MoPt$_{3}$Cu$_{2}$ in P4/mmm by DFT (r2SCAN) → mean atomic volume 14.0 Å³/atom